Calculated properties

Q: What does DFT-r2SCAN give for the (001) facet of WNi₆Ga (space group P4/mmm) (terminated by 2 Ni over WNi and, on the other side, terminated by NiGa over 2 Ni)?
A: The γ_avg is 2.13 J/m^2 and the tensile surface stress averaged over both faces and all in-plane directions is 2.4 N/m.

Q: What does DFT-r2SCAN give for the (311) facet of half-Heusler LiAuSb (terminated by a half-occupied layer of Sb over Au and, on the other side, terminated by a half-occupied layer of Sb over Li)?
A: The γ_avg is 0.31 J/m^2 and the tensile surface stress averaged over both faces and all in-plane directions is -0.3 N/m.

Q: What does DFT-r2SCAN give for the (100) facet of A15 Nb₃Si (terminated by Nb over Nb₂Si and, on the other side, terminated by Nb₂Si over Nb)?
A: The γ_avg is 2.28 J/m^2 and the tensile surface stress averaged over both faces and all in-plane directions is 2.5 N/m.

Q: What does DFT-r2SCAN give for the (010) facet of Sc₆Ru₅Si (space group Cmmm) (terminated by Sc₂RuSi over Sc₂Ru₂ and, on the other side, terminated by Sc₂Ru₂ over Sc₂Ru₂)?
A: The γ_avg is 1.83 J/m^2 and the tensile surface stress averaged over both faces and all in-plane directions is 1.9 N/m.

Q: What does DFT-r2SCAN give for the (010) facet of ScFe₆Ga₆ (space group Immm) (terminated by ScGa₄ over Ga and, on the other side, terminated by Ga over 6 Fe)?
A: The γ_avg is 1.66 J/m^2 and the tensile surface stress averaged over both faces and all in-plane directions is 2.0 N/m.

Task: estimate the DFT-r2SCAN result for the (111) facet of Heusler Cu₂ZrAl (terminated by Cu over Al and, on the other side, terminated by Zr over Cu).
Answer: γ_avg 1.90 J/m^2 and tensile surface stress averaged over both faces and all in-plane directions 3.0 N/m

Task: estimate the DFT-r2SCAN result for the (001) facet of Ti₃GaN (space group Cmcm) (terminated by TiGa over Ti and, on the other side, terminated by Ti over N).
Answer: γ_avg 2.25 J/m^2 and tensile surface stress averaged over both faces and all in-plane directions 3.1 N/m

Q: What does DFT-r2SCAN give for the (001) facet of La₂NiCuGe₄ (space group Amm2) (terminated by La over Ge and, on the other side, terminated by Cu over 2 Ge)?
A: The γ_avg is 1.50 J/m^2 and the tensile surface stress averaged over both faces and all in-plane directions is 1.2 N/m.